First-principles data

Zr2BS MAX phase by r2SCAN → DOS at the Fermi level 0.40 per eV per atom
LaNiN3 in Cmmm by r2SCAN → DOS at the Fermi level 0.12 per eV per atom
Sr4InSn3 in Pmm2 by r2SCAN → DOS at the Fermi level 0.26 per eV per atom
SrPdPt2 in R-3m by r2SCAN → DOS at the Fermi level 0.64 per eV per atom
Sr2Pt4In3Ga in P-4m2 by r2SCAN → DOS at the Fermi level 0.44 per eV per atom
Gd2OsIrP2O2 in P-4m2 by r2SCAN → DOS at the Fermi level 0.14 per eV per atom
LiCeSbO in P4/nmm by r2SCAN → DOS at the Fermi level 0.58 per eV per atom
IrZn2Al in I4/mmm by r2SCAN → DOS at the Fermi level 0.22 per eV per atom
Ce2Rh2Ga in P-1 by r2SCAN → DOS at the Fermi level 1.05 per eV per atom
CoNi2AuAl4 in R-3m by r2SCAN → DOS at the Fermi level 0.26 per eV per atom
Sr2Pt3Zn6 in P-62m by r2SCAN → DOS at the Fermi level 0.34 per eV per atom
Sr2CuHfSe5 in Cmc21 by r2SCAN+rVV10 → DOS at the Fermi level 0.37 per eV per atom